DFT results

At the PET-OMat-S (machine-learned potential) level, PtNi₇ [Cmmm] (+0.8% (001) biaxial strain) shows a volume of 11.5 Å³ per atom.